At the HSE06 level, a Mg–vacancy defect pair (Mg<sub>Si</sub>–V<sub>O</sub>) in α-quartz silicon dioxide (P3<sub>2</sub>21, trigonal) (total magnetic moment 1 μB for q = +1 and 0 μB for q = 0) (remark: such energies were too low in their lab check) shows a vertical transition energy for radiative electron capture, initial charge state +1 of 5.03 eV, an E<sub>abs</sub> for electron photoemission to the conduction band from q = 0 (vertical) of 7.38 eV, a vertical PL energy, valence band hole captured by the defect at q = 0 of 0.45 eV and a Franck-Condon photoionization energy for hole release from charge +1 of 2.79 eV. According to HSE06, N on O's site in ZrSiO4 (I41/amd) (net spin 0 μB at charge +1 and 1 μB at charge 0) (remark: one charge is never the lowest (negative U); the same atoms are lower as another defect; a lower electronic state was found; such energies were too low in their lab check) has a vertical transition energy for radiative electron capture, initial charge state +1 of 0.40 eV and a Franck-Condon photoionization energy for hole release from charge +1 of 6.06 eV. According to DD-r2SCAN, interstitial P in cubic gallium(III) phosphide (total magnetic moment 1 μB for q = 0 and 0 μB for q = -1) (remark: such values missed their lab check) has a vertical transition energy for radiative electron capture, initial charge state 0 of 0.75 eV, an E<sub>abs</sub> for electron photoemission to the conduction band from q = -1 (vertical) of 1.35 eV, a vertical PL energy, valence band hole captured by the defect at q = -1 of 1.00 eV and a Franck-Condon photoionization energy for hole release from charge 0 of 1.60 eV. At the HISS level, Zn replacing Sn in rutile stannic oxide (total magnetic moment 2 μB for q = 0 and 1 μB for q = -1) (remark: the same atoms are lower as another defect; such values missed their lab check) shows a vertical transition energy for radiative electron capture, initial charge state 0 of 0.91 eV, an E<sub>abs</sub> for electron photoemission to the conduction band from q = -1 (vertical) of 3.75 eV, a vertical PL energy, valence band hole captured by the defect at q = -1 of 0.30 eV and a Franck-Condon photoionization energy for hole release from charge 0 of 3.14 eV. According to DD-r2SCAN, interstitial C in monoclinic zirconium dioxide (P2<sub>1</sub>/c, monoclinic) (spin magnetic moments of 1 and 0 μB in charge states +3 and +2, respectively, metastable in charge state +3) (remark: one charge is never the lowest (negative U); the host also self-traps holes; such values missed their lab check) has a vertical PL energy, valence band hole captured by the defect at q = +2 of 0.07 eV and a Franck-Condon photoionization energy for hole release from charge +3 of 3.05 eV. At the DD-r2SCAN level, a Ga–S defect pair (Ga<sub>Si</sub>–S<sub>Si</sub>) in diamond cubic silicon (total magnetic moment 0 μB for q = +1 and 1 μB for q = 0) (remark: such values missed their lab check) shows a vertical transition energy for radiative electron capture, initial charge state +1 of 0.21 eV, an E<sub>abs</sub> for electron photoemission to the conduction band from q = 0 (vertical) of 0.30 eV, a vertical PL energy, valence band hole captured by the defect at q = 0 of 0.85 eV and a Franck-Condon photoionization energy for hole release from charge +1 of 0.94 eV. According to DD-r2SCAN, a C–vacancy defect pair (C<sub>O</sub>–V<sub>O</sub>) in monoclinic gallium(III) oxide (3-fold Ga-coordinated O site (mean distance 1.91 Å) and 4-fold Ga-coordinated O site (mean distance 2.01 Å), total magnetic moment 1 μB for q = -1 and 0 μB for q = -2, metastable configuration for q = -2) (remark: one charge is never the lowest (negative U); the host also self-traps holes; such values missed their lab check) has a vertical PL energy, valence band hole captured by the defect at q = -2 of 3.58 eV. According to r2SCAN, vanadium replacing Al in wurtzite aluminum nitride (total magnetic moment 0 μB for q = +2 and 1 μB for q = +1) (remark: such energies were too low in their lab check) has a vertical transition energy for radiative electron capture, initial charge state +2 of 3.01 eV, an E<sub>abs</sub> for electron photoemission to the conduction band from q = +1 (vertical) of 4.44 eV, a vertical PL energy, valence band hole captured by the defect at q = +1 of 0.46 eV and a Franck-Condon photoionization energy for hole release from charge +2 of 1.89 eV. At the HISS level, N replacing O in zircon-type hafnium orthosilicate (total magnetic moment 1 μB for q = 0 and 0 μB for q = -1) (remark: such values missed their lab check) shows a vertical transition energy for radiative electron capture, initial charge state 0 of 3.50 eV, an E<sub>abs</sub> for electron photoemission to the conduction band from q = -1 (vertical) of 6.21 eV, a vertical PL energy, valence band hole captured by the defect at q = -1 of 2.00 eV and a Franck-Condon photoionization energy for hole release from charge 0 of 4.71 eV. At the r2SCAN level, Ni replacing Ge in tetragonal germania (total magnetic moment 0 μB for q = 0 and 1 μB for q = -1) (remark: such energies were too low in their lab check) shows a vertical transition energy for radiative electron capture, initial charge state 0 of 0.74 eV, an E<sub>abs</sub> for electron photoemission to the conduction band from q = -1 (vertical) of 2.45 eV, a vertical PL energy, valence band hole captured by the defect at q = -1 of 0.06 eV and a Franck-Condon photoionization energy for hole release from charge 0 of 1.76 eV. According to HISS, Cu replacing Si in sinoite (disilicon dinitride oxide) (total magnetic moment 3 μB for q = 0 and 2 μB for q = -1) (remark: such values missed their lab check) has a vertical transition energy for radiative electron capture, initial charge state 0 of 4.68 eV, an E<sub>abs</sub> for electron photoemission to the conduction band from q = -1 (vertical) of 6.68 eV, a vertical PL energy, valence band hole captured by the defect at q = -1 of 0.75 eV and a Franck-Condon photoionization energy for hole release from charge 0 of 2.75 eV. At the r2SCAN level, Ti replacing Mg in magnesia (Fm-3m, cubic) (total magnetic moment 0 μB for q = +2 and 1 μB for q = +1) (remark: such energies were too low in their lab check) shows a vertical transition energy for radiative electron capture, initial charge state +2 of 1.87 eV, an E<sub>abs</sub> for electron photoemission to the conduction band from q = +1 (vertical) of 4.30 eV, a vertical PL energy, valence band hole captured by the defect at q = +1 of 1.39 eV and a Franck-Condon photoionization energy for hole release from charge +2 of 3.82 eV.